First-principles data

PBEsol run on Bi2IrRhTi2 (#115), compare: mixture finished: PBEsol equilibrium volume = 20.00 A^3/atom, E_form at the PBEsol level = -0.485 eV per atom